Calculated properties

Q: What does r²SCAN give for Ir2MgZn (space group C2/m, monoclinic)?
A: The energy of formation is -0.3 eV/atom.

Task: estimate the r²SCAN+rVV10 result for FISTl4 (space group P21/m, monoclinic).
Answer: energy of formation -0.9 eV/atom

Q: What does r²SCAN give for Ga2HfPd9 (space group P4/mmm, tetragonal)?
A: The energy of formation is -0.6 eV/atom.

Task: estimate the r²SCAN+U result for F6KPu2 (space group I4/mmm, tetragonal).
Answer: energy of formation -3.8 eV/atom